Simulation summary

When O vacancy in the vicinity of the a-InGaZn4O7/a-HfO2 interface (0.6 Å into the amorphous InGaZn4O7 from interface 1, total charge +2, reaction: H in the O vacancy + H on a nearby anion → the vacancy + H2) is calculated with HISS (remark: one path at one site in one model; not checked against measurements), the forward barrier is 0.84 eV.

We ran optB88-vdW//rev-vdW-DF2 on the reaction CHCHCHCO* + O* → CCHCHCO* + OH* on the Rh(111) surface (remark: not checked against measurements) and found that its reaction energy (each species adsorbed separately) is -0.01 eV.

When gaseous C3F8⁻ (doublet, much stretched, anion of: octafluoropropane) is calculated with ωB97X-D3(BJ) (remark: the ion is at best metastable), the least positive Hirshfeld charge on one F atom is -0.49 e, the most positive Hirshfeld charge on one F atom is -0.10 e, the least positive Hirshfeld charge on one C atom is -0.09 e, the most positive Hirshfeld charge on one C atom is 0.16 e, the lowest Hirshfeld spin population on one F atom is 0.01 and the highest Hirshfeld spin population on one F atom is 0.29.

We ran unimolecular rate theory on r2SCAN-D4//PBE0-D3(BJ) on gaseous NbI5 (10 Pa in 100 Pa of N2) (remark: the same calculation in ωB97M-V missed its lab check on main-group rates) and found that its log10 of an upper bound on the total one-step unimolecular decomposition rate in s⁻¹ (100 °C) is -3.0, its log10 of an upper bound on the total one-step unimolecular decomposition rate in s⁻¹ (200 °C) is 0.4, its log10 of an upper bound on the total one-step unimolecular decomposition rate in s⁻¹ (300 °C) is 2.3, its log10 of an upper bound on the total one-step unimolecular decomposition rate in s⁻¹ (400 °C) is 3.6 and its temperature at which an upper bound on the total one-step unimolecular decomposition rate reaches 0.01 s⁻¹ is 125 °C.

When Ti migration by the vacancy mechanism in CoSi2 (Fm-3m) (on Co's site, paired with a vacancy of Co, rich limits set by the pure elements or spontaneous vacancies, ignoring other compounds) is calculated with RPBE on r2SCAN geometries (remark: the same calculation in r2SCAN missed its lab check; an upper bound; diffusion in real samples may be far faster), the activation energy of diffusion with equilibrium vacancies (Co-rich) is 3.17 eV and the activation energy of diffusion with equilibrium vacancies (Si-rich) is 1.93 eV.

We ran ωB97X-D3(BJ) on vapor-phase SiCl2 insertion into a bond of SiH2I2 producing SiH2ISiCl2I and found that its Si-I distance (broken bond, in the product) is 3.85 Å, its Si-I Mayer bond order (broken bond, in the product) is 0.03, its Si-Si distance (new bond in the product) is 2.31 Å, its Si-Si Mayer bond order (new bond in the product) is 0.91, its Si-I distance (new bond in the product) is 2.40 Å and its Si-I Mayer bond order (new bond in the product) is 1.21.

We ran r2SCAN+rVV10 on trimethylaluminium adsorbed on amorphous Al2O3 with 7.2 OH per nm² (1.11 nm² cell) (remark: includes a surface proton's move; one patch of a glass that a learned potential made; the slab has a lower form) and found that its shortest distance from the molecule's Al to the surface's O is 1.90 Å and its net Bader charge of the adsorbed molecule is 0.04 e.

We ran HSE06 on r2SCAN geometries on an In atom (bonded to 5 O and 1 H; to 5 O without the defect; 1.87 Å from the defect) at an O vacancy holding one H (charge -1; as H on metal; the missing O was bonded to 3 In; nearest metals In at 1.9 Å, In at 2.0 Å, In at 2.2 Å, Zn at 3.0 Å and In at 3.1 Å) in a-InGaZnO4 (remark: such values missed their lab check, which had only other elements; a learned potential made the glass; it may ionize in a larger cell; metals trap two of the electrons, and in HSE06 such forms are almost never as stable as charge +1) and found that its quadrupole coupling C_Q of ¹¹⁵In is -263 MHz.

We ran r2SCAN+rVV10 on polar orthorhombic (Pca21) Hf0.5Zr0.5O2 with Y on 6.25% of the cation sites and compensating vacancies on 1.56% of the O sites ((111) film at +3% biaxial strain, one quasi-random Hf15Zr15Y2O63 cell) and found that its effective coordination number of Y is 6.4, its mean bond length of Y is 2.282 Å, its effective coordination number of Hf is 6.5, its mean bond length of Hf is 2.141 Å, its effective coordination number of Zr is 6.3 and its mean bond length of Zr is 2.146 Å.

We ran DD-RSH-CAM on interstitial Na in WO3 (P21/c) (remark: a lower state may be missing; this method missed its lab check) and found that its highest stable charge is 1 e and its lowest stable charge is 0.00 e.

When a N interstitial (N_i) in AlRh (Pm-3m) (another low site, N next to 2 Al and 4 Rh, 1.49 Å from the nearest ideal Al site) is calculated with r2SCAN, the shortest N-Al distance is 1.78 Å and the shortest N-Rh distance is 2.16 Å.

When the reaction TaH2(Cp)* → TaH(Cp)* + H* on N-terminated ε-TaN(10-11) is calculated with harmonic transition-state theory on optB88-vdW//rev-vdW-DF2 (remark: the same calculation in rev-vdW-DF2 missed its lab check on barriers; the barrier may be too low, as DFT didn't follow the whole path), the log10 of the forward rate constant in s⁻¹ (200 °C) is 7.0, the log10 of the forward rate constant in s⁻¹ (300 °C) is 8.2, the log10 of the forward rate constant in s⁻¹ (400 °C) is 9.0 and the log10 of the backward rate constant in s⁻¹ (300 °C, per site at unit coverages) is 7.6.